Simulation summary

[DFT-r2SCAN] Mg3As2 (R-3c): ΔHf = -0.72 eV/atom; vs observed: Mg3As2 (cubic, Ia-3): formation enthalpy -421 kJ/mol
[DFT-r2SCAN] Na2CaHf3O8 (R3m): ΔHf = -3.25 eV/atom
[DFT-r2SCAN] Zn11Sn (I4_1/amd): ΔHf = 0.06 eV/atom
[DFT-r2SCAN] Ba2Au4ZnSi3 (P-4m2): ΔHf = -0.51 eV/atom
[r2SCAN+rVV10] CsK2LaBr6 (R3): ΔHf = -2.08 eV/atom
[r2SCAN+rVV10] Pd2Te3 (R-3c): ΔHf = -0.30 eV/atom
[DFT-r2SCAN] PdAu2Zn6 (C2/m): ΔHf = -0.28 eV/atom
[DFT-r2SCAN] Ba4Ru3OsO12 (R-3m): ΔHf = -2.04 eV/atom
[DFT-r2SCAN] Ca2ScPt4Si3 (P-4m2): ΔHf = -1.07 eV/atom
[r2SCAN+rVV10] RbAgThS3 (Cmcm): ΔHf = -1.64 eV/atom
[r2SCAN+rVV10] C12H36Br8N6O2Pd3 (P-1): ΔHf = -0.38 eV/atom
[DFT-r2SCAN] W3CrB4 (Imm2): ΔHf = -0.40 eV/atom
[DFT-r2SCAN] Ca2Si9B36C (Cm): ΔHf = -0.18 eV/atom
[DFT-r2SCAN] BaMgCuGe2 (I-4m2): ΔHf = -0.42 eV/atom
[DFT-r2SCAN] Ba5SrGa4 (C2/m): ΔHf = -0.34 eV/atom
[DFT-r2SCAN] HfZr2Ru5B2 (P4/mbm): ΔHf = -0.71 eV/atom